DFT results

We ran transition-state theory on PBEsol with r2SCAN+rVV10's prefactor on an individual ruthenium atom adsorbed on the (111) surface of copper under an equibiaxial compressive strain of 3% (remark: not checked against measurements; only a scale, as the barrier is under 3 kT) and found that its hopping rate per path in the easiest direction at 25 °C is 3.4e+11 s⁻¹, its hopping rate per path in the easiest direction at 100 °C is 4.6e+11 s⁻¹, its hopping rate per path in the easiest direction at 250 °C is 6.5e+11 s⁻¹ and its hopping rate per path in the easiest direction at 400 °C is 7.9e+11 s⁻¹.
We ran transition-state theory on PBEsol on an isolated Co adatom on Ru(0001) whose top layer contains Sn at a fraction of 1/4 (remark: not checked against measurements; the added element's arrangement is assumed) and found that its hopping rate per path in the easiest direction at 25 °C is 0.0082 s⁻¹, its hopping rate per path in the easiest direction at 100 °C is 6.9 s⁻¹, its hopping rate per path in the easiest direction at 250 °C is 15000 s⁻¹ and its hopping rate per path in the easiest direction at 400 °C is 1e+06 s⁻¹.